Simulation summary

compound  symmetry  theory  calculated absorption onset relative to the band gap [eV]  lowest photon energy with direct absorption coefficient α_dir ≥ 10 μm⁻¹ [eV]  optical absorption coefficient for vertical transitions at a wavelength of 589 nm [per μm]  ideal solar cell efficiency for a 0.5 μm thick absorber with direct absorption only [%]
SrMoON2  P1  r²SCAN shifted to the HSE06 gap  0.13  2.75  5.3  24.5